Calculated properties

freestanding (001)-oriented HfO2 thin film 2 cation layers thick, cut from the ferroelectric orthorhombic Pca2_1 phase, polar axis c, with 2 H2O taken up on each face and 1 × (H⁺ taken off on the positive face and H⁺ added on the negative face) per 26 Å² cell by r2SCAN+rVV10 (remark: not checked against measurements) -> change from the bulk in the spacing between cation layers 1 and 2 (counted from the polarization's positive face) -0.8 %
substrate-free (-201) film of beta-Ga2O3 (C2/m) made up of 6 cationic layers, indexed on a 12.2 × 3.0 × 5.8 Å cell, 2×1 cell, with 1 H2O taken up on each face per 45 Å² cell by r2SCAN+rVV10 (remark: not checked against measurements) -> change from the bulk in the spacing between cation layers 1 and 2 (counted from the surface, mean of both faces) -10.1 %, change from the bulk in the spacing between cation layers 2 and 3 (counted from the surface, mean of both faces) 2.0 %, change from the bulk in the spacing between cation layers 3 and 4 (counted from the surface, mean of both faces) 1.0 %